First-principles data

crystal & space group & functional & EFG V$_{zz}$ (Zr) [×10²¹ V/m²] & EFG asymmetry (Zr) & Zr NQCC (absolute value) [MHz] & maximum zirconium nuclear quadrupole resonance (NQR) frequency [MHz] \\
\hline
tetragonal Mg$_{12}$Sc$_{3}$Zr & P4/mmm, #123 & r2SCAN & -7.72 & 0.00 & 32.8 & 9.85 \\